First-principles data

PBEsol gives MgInSnBi [P4mm] a lowest zone-center optical phonon frequency (negative if imaginary) of 27.09 cm⁻¹.
HISS predicts that the (100) surface of Y₅Bi₄Se [I4/m] (film thickness 19.4 Å) has a computed bandgap energy of 0.00 eV.
PBEsol predicts that a neutral O monovacancy (4-fold site) in MnPt₃O₆ [Cmmm] (30-atom cell, chemical potentials of the pure elements) (remark: not the ground state) has an E_f of 2.48 eV.
HISS gives the (100) surface of Co₂Ni₃Al₂ [C2/m] (film thickness 11.2 Å) (remark: doubtful) an electron work function of 4.12 eV.
r2SCAN predicts that Hf6C3N2O [C2/m] has a unit-cell parameter a of 14.17 angstrom, a unit-cell edge length b of 3.238 angstrom, a c-axis length of 6.503 angstrom, a theoretical density of 13.17 g/cc, an average nearest-neighbour interatomic distance of 2.264 angstrom and a conventional-cell β of 103.5 degrees.
PBEsol gives ZrPd2Cu [Pmmn] an incompressibility of 178 GPa.
HSE06 predicts that a neutral Sb antisite on the In site (site 2 of 3) in In₅AlSb₆ [P4̄m2] (24-atom supercell) has a computed electronic gap between occupied and empty levels of 0.060 eV.
r²SCAN+rVV10 predicts that a neutral Co monovacancy (site 2 of 2) in MgCo [Fd3̄m] (24-atom host supercell, Mg-rich regime) (remark: doubtful: it includes the strain energy of another functional's geometry) has an E_f of 0.92 eV.
HSE06 predicts that the (110) surface of Ta₃Ru [Fm3̄m] (film thickness 9.0 Å) (remark: doubtful: it includes the strain energy of another functional's geometry) has an E_surf of 2.82 J/m2.
SevenNet-l3i5 (machine-learned potential) predicts that a neutral Ge vacancy (10-fold site) in ZrNi3Ge2Si2 [Pm] (32-atom cell, from the pure elements) (remark: doubtful: it relaxed to a cell whose proportions differ from the given one's by over 8%) has an E_f of 0.56 eV.
PBE0 predicts that Se substituting for Cl in Sr2HFCl2 [P-4m2] (1 in 16) has a computed largest gap near E_F of 3.460 eV, a computed electronic gap between occupied and empty levels of 2.168 eV, a total magnetization of the cell of 1 μ_B and a maximum local spin moment of 0.682 μ_B.
HSE06 predicts that a C atom occupying a B lattice site (10-fold site) in Mo₅B₃ [Fmmm] (substitution level 1/12) has a DOS within ~0.4 eV of E_F of 0.422 states/eV per atom.
HSE06 predicts that a film, in (101) orientation, of V₅W₄Ru (~9 Å thick ({510} of the parent cubic lattice)) has a DOS within ~0.2 eV of E_F of 0.535 states/eV per atom.
HSE06 gives the (010) surface of Cu₂InSe₂S [Cc] (film thickness 17.6 Å) (remark: doubtful: it includes the strain energy of another functional's geometry) an E_surf of 0.44 J/m2.
evGW0@PBEsol gives a P atom occupying a N lattice site in NaBa₄B₃N₆ [Im3̄m] (substitution level 1/12) a computed largest gap near E_F of 3.168 eV and a computed electronic gap between occupied and empty levels of 3.168 eV.
r²SCAN+D3(BJ) gives Sr₂LuBiO₆ [P2₁/c] a computed electronic gap between occupied and empty levels of 2.527 eV.